Computed values

TiSi2O6 (C2/c, no. 15) by r2SCAN -> epitaxial strain on Si(001) (best simple match) 10.5 %